Within HSE06 on r2SCAN geometries, a Ga atom (neighbours O at 1.83, 1.83, 1.97 and 2.23 Å; H at 1.70 Å; nearest metal In at 2.94 Å; 1.7 Å from the defect) at an O vacancy holding one H (charge +1; as H on metal; the missing O was bonded to 2 In and 1 Ga; nearest metals Ga at 1.9 Å, In at 2.1 Å, In at 2.7 Å, In at 3.5 Å and In at 3.6 Å) in amorphous form of InGaZnO$_4$ (remark: such values missed their lab check; a learned potential made the glass) is found to have a quadrupole coupling C_Q of ⁷¹Ga of -21.8 MHz and a field-gradient asymmetry η of 0.39.